Simulation summary

crystal	space group	functional	density of states at the Fermi energy [per eV per atom]
tetragonal Zr₂Pt	I4/mcm	DFT (r2SCAN)	0.99